Computed values

EuSrAl2O5 (P4/mmm) was studied in PBE+U, where its formation energy equals -3.26 eV atom⁻¹.

Within PBEsol, trigonal PdCo2 (P-3m1) is found to have a formation energy of 0.09 eV atom⁻¹.

Within PBE, orthorhombic TiWO4 (Cmmm) is found to have a formation energy of -2.40 eV atom⁻¹.

SnPbSi2O8 (Imm2) was studied in PBE (remark: doubtful: it includes the strain energy of another functional's geometry), where its formation energy equals -1.78 eV atom⁻¹.

Within PBEsol, tetragonal PdCo2Fe (P4mm) (remark: doubtful: it includes the strain energy of another functional's geometry) is found to have a formation energy of 0.04 eV atom⁻¹.

Within PBE, Ti6AlSiC4 (P-6m2) (remark: doubtful: it includes the strain energy of another functional's geometry) is found to have a formation energy of -0.85 eV atom⁻¹.

Within LDA, orthorhombic VTa2Ti3N6 (Amm2) (remark: doubtful: it includes the strain energy of another functional's geometry) is found to have a formation energy of -1.78 eV atom⁻¹.

Within RPBE, orthorhombic Ni3Co2RuSi3 (Amm2) (remark: doubtful: it includes the strain energy of another functional's geometry) is found to have a formation energy of -0.37 eV atom⁻¹.

Within r2SCAN, rhombohedral CuAsTe2 (R-3m) is found to have a formation energy of 0.06 eV atom⁻¹.

Within PBEsol, rhombohedral VNb3C2N2 (R3m) is found to have a formation energy of -0.88 eV atom⁻¹.

Within BLYP+D3(BJ), rhombohedral ordered GaSe0.75S0.25 (R3m) is found to have a formation energy of -0.67 eV atom⁻¹.

CaHgH3 (R3c) was studied in WC (remark: doubtful: it includes the strain energy of another functional's geometry), where its formation energy equals -0.11 eV atom⁻¹.

orthorhombic Hg2CdSe3 (C222) was studied in LDA, where its formation energy equals -0.30 eV atom⁻¹.

Within r2SCAN, rhombohedral SnHfS4 (R-3m) (remark: doubtful: it includes the strain energy of another functional's geometry) is found to have a formation energy of -0.74 eV atom⁻¹.

Within PBE, RhH3 (R-3c) is found to have a formation energy of 0.14 eV atom⁻¹.

Within PBEsol, monoclinic NiPdRu2Si4 (Pm) (remark: doubtful: it includes the strain energy of another functional's geometry) is found to have a formation energy of -0.62 eV atom⁻¹.

monoclinic Au2GeS3 (Cc) was studied in PET-OMat-S (machine-learned potential), where its formation energy equals -0.09 eV atom⁻¹.

Within MACE-MPA-0 (machine-learned potential), LuPb2NbO6 (P4/mmm) is found to have a formation energy of -2.35 eV atom⁻¹.

Within PBEsol, tetragonal VCoHfSi2 (I-4m2) is found to have a formation energy of -0.56 eV atom⁻¹.

Within r2SCAN, trigonal SnInAg2 (P3m1) (remark: doubtful: it includes the strain energy of another functional's geometry) is found to have a formation energy of 0.11 eV atom⁻¹.

cubic Al2YLuO6 (Fm-3m) was studied in r2SCAN, where its formation energy equals -3.43 eV atom⁻¹.

Within PBEsol, tetragonal Co3Mn (P4/mmm) is found to have a formation energy of 0.09 eV atom⁻¹.

trigonal Ga3In3As4Sb2 (P3m1) was studied in PBEsol, where its formation energy equals -0.15 eV atom⁻¹.

Within PBEsol, cubic ordered Sn0.5Si0.5O2 (F-43m) is found to have a formation energy of -2.02 eV atom⁻¹.